{"formula": "Ta2V3P2", "sg": "C2/m", "xc": "DFT-r2SCAN", "EFG tensor eigenvalue V_zz for Ta [×10²¹ V/m²]": 13.4, "Ta quadrupolar asymmetry parameter η_Q": 0.86, "absolute value of the nuclear quadrupole coupling constant of tantalum [MHz]": 1029, "highest-frequency Ta NQR line [MHz]": 203, "EFG tensor eigenvalue V_zz for P [×10²¹ V/m²]": 2.54, "P quadrupolar asymmetry parameter η_Q": 0.48}
{"formula": "Y5AgAl4", "sg": "P4/mmm", "xc": "DFT-r2SCAN", "color coordinate L*": 81, "a* coordinate in CIELAB color space": 0.00, "yellowness (b*)": 2, "C*": 2}
{"formula": "cubic double perovskite La2CoFeO6", "xc": "r2SCAN+SOC", "anisotropy constant K [MJ/m³]": -0.082, "MAE [meV per magnetic atom]": -0.059}
{"formula": "ZnVCl4", "sg": "P2/m", "xc": "r2SCAN+U+rVV10", "energy above the convex hull [meV atom⁻¹]": 6, "calculated density [g cm⁻³]": 3.36}
{"formula": "Pt3RhTe8", "sg": "R-3m", "xc": "r2SCAN+rVV10", "cell volume per atom [Å³ per atom]": 27}
{"formula": "Sr2LaFe3O9", "sg": "P-3m1", "xc": "DFT-HSE06", "magnitude of the largest Fe magnetic moment within atomic spheres [Bohr magnetons]": 3.79, "measured": "Sr2LaFe3O9 (phase not stated): ordered moment = 2.8 μB (for Fe, Fe5+ site, charge-ordered state, approximate, neutron diffraction)"}
{"formula": "C10H19NO6", "sg": "P1", "xc": "r2SCAN+rVV10", "mean atoms-in-molecules (AIM) charge on C [e]": 0.51, "mean atoms-in-molecules (AIM) charge on H [e]": 0.16, "mean atoms-in-molecules (AIM) charge on O [e]": -1.16, "mean atoms-in-molecules (AIM) charge on N [e]": -1.11}
{"formula": "Mg4PdSn", "sg": "C2/c", "xc": "DFT-r2SCAN", "color coordinate L*": 86, "a* coordinate in CIELAB color space": 1, "yellowness (b*)": -1, "C*": 1}
{"formula": "PuIBrCl", "sg": "Imm2", "xc": "r2SCAN+rVV10", "⟨V_Bader⟩(Pu) [Å³]": 21.5, "⟨V_Bader⟩(I) [Å³]": 49.9, "⟨V_Bader⟩(Br) [Å³]": 39.7, "⟨V_Bader⟩(Cl) [Å³]": 34.7}
{"formula": "Y4CoAg", "sg": "F-43m", "xc": "DFT-r2SCAN", "⟨V_Bader⟩(Y) [Å³]": 20.6, "⟨V_Bader⟩(Co) [Å³]": 30.2, "⟨V_Bader⟩(Ag) [Å³]": 32.0}
{"formula": "Ca8MgRh2", "sg": "C2/m", "xc": "DFT-r2SCAN", "Ca-3d N(E_F) per eV per Ca atom": 0.49, "Rh-4d N(E_F) per eV per Rh atom": 0.22}
{"formula": "La3VN5", "sg": "I4/mcm", "xc": "DFT-r2SCAN", "ρλ along the worst axis [×10⁻¹⁶ Ω m²]": 41.9, "transport spin polarisation [%]": -96}
{"formula": "Pt6AuIn", "sg": "P4/mmm", "xc": "DFT-r2SCAN", "⟨V_Bader⟩(Pt) [Å³]": 16.6, "⟨V_Bader⟩(Au) [Å³]": 15.7, "⟨V_Bader⟩(In) [Å³]": 12.5}
{"formula": "Sc6Pd5Bi", "sg": "Immm", "xc": "DFT-r2SCAN", "mean atoms-in-molecules (AIM) charge on Sc [e]": 1.57, "mean atoms-in-molecules (AIM) charge on Pd [e]": -1.63, "mean atoms-in-molecules (AIM) charge on Bi [e]": -1.28}
{"formula": "YRhAs", "sg": "P21/m", "xc": "DFT-r2SCAN", "formation enthalpy [eV per atom]": -1.2}
{"formula": "NaCd2Zn2P3", "sg": "R-3m", "xc": "DFT-r2SCAN", "formation enthalpy [eV per atom]": -0.3}
{"formula": "RhCu2Zn4", "sg": "Cmmm", "xc": "DFT-r2SCAN", "cell volume per atom [Å³ per atom]": 14}
{"formula": "LiIn2NpCl6", "sg": "C2/m", "xc": "r2SCAN+U", "energy above the convex hull [meV atom⁻¹]": 52, "calculated density [g cm⁻³]": 4.03}
{"formula": "Li8USe6", "sg": "R-3", "xc": "DFT-HSE06", "calculated direct gap E_g^dir [eV]": 2.84}
{"formula": "BaGeSiS4", "sg": "P21/m", "xc": "r2SCAN+rVV10", "absolute value of the nuclear quadrupole coupling constant of germanium [MHz]": 54.7, "highest-frequency Ge NQR line [MHz]": 9.02, "EFG tensor eigenvalue V_zz for Si [×10²¹ V/m²]": -1.47, "Si quadrupolar asymmetry parameter η_Q": 0.10}
{"formula": "C22H30CoN12O8", "sg": "P-1", "xc": "r2SCAN+rVV10", "hole effective mass along a direction 2° from [1−10] [mₑ]": 23}
{"formula": "Cu2O(SO4) (copper oxysulfate)", "sg": "Pnnm", "xc": "DFT-r2SCAN", "bulk elastic modulus [GPa]": 60}
{"formula": "Sc2Mn3Ge", "sg": "Ama2", "xc": "DFT-r2SCAN", "absolute value of the nuclear quadrupole coupling constant of germanium [MHz]": 18.4, "highest-frequency Ge NQR line [MHz]": 3.05}
{"formula": "ordered La3BiTe1.5S0.5", "sg": "C2/m", "xc": "r2SCAN+rVV10", "EFG tensor eigenvalue V_zz for Bi [×10²¹ V/m²]": 4.06, "Bi quadrupolar asymmetry parameter η_Q": 0.26, "absolute value of the nuclear quadrupole coupling constant of bismuth [MHz]": 41.5, "highest-frequency Bi NQR line [MHz]": 6.87, "EFG tensor eigenvalue V_zz for S [×10²¹ V/m²]": -1.50, "S quadrupolar asymmetry parameter η_Q": 0.12}